MoHgO<sub>4</sub> (C2/c, monoclinic), ε<sub>biax</sub> = +2.4% in the (100) plane
functional: HSE06+BSE
binding energy of the lowest direct exciton: 0.745 eV
energy of the lowest bright exciton: 3.419 eV
refractive index at 589 nm with excitons: 2.347